First-principles data

Within r²SCAN, SrPdSn (space group C2/m) is found to have a colour CIELAB (L*) of 77, a colour CIELAB (a*) of -1, a colour CIELAB (b*) of 11 and a colour CIELAB (C*) of 11.
ZrCuAgZn (space group F-43m) was studied in r²SCAN, where its colour CIELAB (L*) equals 71, its colour CIELAB (a*) equals 3, its colour CIELAB (b*) equals 0.00 and its colour CIELAB (C*) equals 3.